First-principles data

Ta$_5$N$_6$ (#193), interstitial fluorine (F$_{i}$) diffusion, at the highest saddle for diffusion along [001], F next to 3 Ta and 6 N
functional: r2SCAN
remark: the real crystal is probably full of vacancies, unlike this ideal one
ħω of F (softer of two modes perpendicular to the path, fixed host): 98 meV
energy ħω of the higher of the two F modes transverse to the diffusion path (frozen lattice): 98 meV